* Fm-3m HoTe(100) on F-43m CdSe(100): r2SCAN+rVV10 (remark: this method failed a lab check: work of separation) work of separation 0.916 J/m²
* hexagonal ruthenium(10-10) grown on hexagonal tungsten carbide (10-10): r2SCAN+rVV10 work of separation 5.54 J/m², shortest distance across 1.90 Å, contact potential -0.722 eV
* Fm-3m Th(100) on Fm-3m Al(100): r2SCAN+rVV10 work of separation 2.40 J/m², shortest distance across 2.94 Å, contact potential -0.660 eV
* cubic cadmium telluride (110) grown on orthorhombic La2TiO5(001): r2SCAN+rVV10 work of separation 0.450 J/m², shortest distance across 2.14 Å, interface dipole 0.708 eV
* hexagonal LaCu2(0001) grown on rock-salt potassium fluoride (100), fit 2: r2SCAN+rVV10 (remark: this method failed a lab check: work of separation) work of separation 0.399 J/m²
* tetragonal lead tetrafluoride (001) grown on β-Zr2N2S(0001): r2SCAN+rVV10 work of separation 0.995 J/m², shortest distance across 1.93 Å, interface dipole 3.07 eV
* AlB2-type yttrium disilicide (10-10) grown on tetragonal MnGa(001), fit 2: r2SCAN+rVV10 work of separation 4.09 J/m², shortest distance across 2.44 Å
* tetragonal trinickel phosphide (110) grown on hexagonal tungsten carbide (10-10): r2SCAN+rVV10 work of separation 3.33 J/m², shortest distance across 1.94 Å, contact potential -0.617 eV